Simulation summary

Within r2SCAN+rVV10, Rb2Tl2Te2S (space group C2/m) is found to have a minimum Tl–S interatomic distance of 2.63 angstrom, a minimum Tl–Te interatomic distance of 3.06 angstrom and a minimum Rb–S interatomic distance of 3.31 angstrom. Within r2SCAN+U+rVV10, CoTcO4Br (space group P-1) is found to have a minimum Tc–O interatomic distance of 1.68 angstrom, a minimum Co–O interatomic distance of 2.04 angstrom and a minimum Co–Br interatomic distance of 2.48 angstrom.